DFT results

r2SCAN+SOC predicts that Au substituting for Hg (site 5 of 5) in Hg5SeTe4 (Cm) (1 in 15) (remark: doubtful: it includes the strain energy of another functional's geometry) has a substitution energy of 0.62 eV.
r2SCAN predicts that Ca₂PtPdSn₄ (Amm2) has a lattice constant a of 7.467 Å, a lattice constant b of 4.424 Å and a lattice constant c of 11.22 Å.
r2SCAN gives the (001) surface of CrPdAs (Pnma) (3.8 Å film) a density of states within about 0.2 eV of the Fermi level of 0.752 states/eV per atom, a spin polarisation near the Fermi level of 17.92 % and a largest spin moment on one atom of 3.736 μB.
PET-OMat-S (machine-learned potential) predicts that substitutional scandium on the plutonium site (Sc_Pu) in PuRu₂Si₂ (I4/mmm) (on 1 of 5 sublattice sites) has a substitution energy of 0.06 eV.
PBEsol gives a Rb₂KAs(0001) slab (P6₃/mmc) (10.7 Å thin film) an ionization energy of 2.00 eV.
rSCAN predicts that O substituting for N (site 1 of 2) in Hf8C3As2N3 (P-3m1) (16.7% O) has a density of states within about 0.4 eV of the Fermi level of 0.222 states/eV per atom.
HSEsol predicts that In₃AlN₃P (Cm) has a computed band gap of 0.97 eV.
HISS gives an YSc₂N₃(100) slab (Pmmn) (9.7 Å thin film) a computed smallest direct gap of 2.089 eV.
HSE06 predicts that a neutral missing iron atom (v_Fe) in Fe₂ZrO₅ (Cmcm) (vs. pure elements, 48 atoms/cell) (remark: doubtful: it includes the strain energy of another functional's geometry) has a formation energy of 7.97 eV.
r2SCAN predicts that HfTaNb (P3m1) has a density of states within about 0.2 eV of the Fermi level of 1.248 states/eV per atom and a mean Fermi velocity of 3.203 10⁵ m/s.
r2SCAN+D3(BJ)-ATM predicts that a Ca₂Pd₂In₃(001) slab (C2/m) (13.6 Å thin film) has a surface energy of 1.25 J/m².
r2SCAN+rVV10 predicts that a neutral missing niobium atom (v_Nb) in NbS₂F₂ (P1̄) (supercell of 30 atoms) has a computed widest gap near the Fermi level of 0.589 eV and a computed gap between filled and empty levels of 0.445 eV.
HISS gives a Cu₂Ni₃Sn₂(010) slab (Cm) (9.7 Å thin film) a work function of 4.51 eV.
r2SCAN gives P substituting for S in Nb5S4 (I4/m) (1 in 12) a density of states within about 0.4 eV of the Fermi level of 0.468 states/eV per atom.
HSE06 gives CoNi₄Cu (P4/mmm) (remark: doubtful: the cells may be in different spin or electronic states, so their differences needn't come from the stated change) a magnetic moment of 0.79 μB per atom.
r2SCAN+D3(BJ)-ATM gives a Mg₄Pt₂Ga₃(001) slab (C2/m) (10.9 Å thin film) a work function of 3.72 eV.
HSE06 gives a NbCoP(010) slab (Pnma) (3.6 Å thin film) a work function of 4.45 eV.
LDA predicts that substitutional antimony on the cadmium site (Sb_Cd) in stannite Cu₂CdSiTe₄ (on 1 of 4 sublattice sites) has a computed gap between filled and empty levels of 0.000 eV.
HSE06 gives substitutional aluminum on the germanium site (Al_Ge) in Cu₂FeGeSe₄ (Fmm2) (on 1 of 4 sublattice sites) a net spin moment of the cell of 0.016 μB and a largest spin moment on one atom of 3.427 μB.
r2SCAN+rVV10 gives a nanosheet of TiMnSe₄ (C2/m) (2 layers thick) a density of states within about 0.2 eV of the Fermi level of 0.246 states/eV per atom, a spin polarisation near the Fermi level of 74.36 % and a largest spin moment on one atom of 3.328 μB.
MACE-MPA-0 (machine-learned potential) predicts that Pd₆Ga₆Al₂Cd (R3̄) has a bulk modulus of 101 GPa.
r2SCAN predicts that substitutional lead on the bismuth site (Pb_Bi) in YTl₂BiS₄ (P2/m) (on 1 of 4 sublattice sites) has a lattice constant a of 7.128 Å, a lattice constant b of 4.070 Å, a lattice constant c of 7.727 Å, a mean distance from the doped site to its 6 nearest neighbours of 2.929 Å and a change in volume per atom of -0.576 %.
r2SCAN gives substitutional yttrium on the vanadium site (Y_V) in paramontroseite vanadium dioxide (on 1 of 8 sublattice sites) a lattice constant a of 9.660 Å, a lattice constant b of 3.007 Å, a lattice constant c of 4.680 Å, a mean distance from the doped site to its 6 nearest neighbours of 2.229 Å and a change in volume per atom of 7.239 %.
rev-vdW-DF2 predicts that a La₃W₂N₆(101) slab (I4/mmm) (11.7 Å thin film) has a work function of 3.13 eV.